Simulation summary

| compound | space group | method | remark | Pugh's ductility index (B/G) | longitudinal sound velocity [km s⁻¹] | shear sound velocity [km s⁻¹] | average elastic wave velocity v_m [km s⁻¹] | Debye characteristic temperature [K] | minimum lattice thermal conductivity κ_min [W/(m K)] |
|---|---|---|---|---|---|---|---|---|---|
| Li2AuTl | F-43m, No. 216 | DFT (r2SCAN) | metallic, and in good metals electrons carry most of the heat | 3.97 | 2.74 | 1.19 | 1.35 | 153 | 0.42 |
| Pb(N3)Cl | P2_1/m, No. 11 | DFT (r2SCAN) | - | 2.26 | 3.64 | 1.92 | 2.15 | 248 | 0.63 |
| GaCrIrO6 | P4_2nm, No. 102 | r²SCAN+U | - | 2.17 | 7.10 | 3.79 | 4.23 | 583 | 1.7 |
| CaPt4Au | F-43m, No. 216 | DFT (r2SCAN) | metallic, and in good metals electrons carry most of the heat | 2.84 | 3.95 | 1.93 | 2.17 | 248 | 0.64 |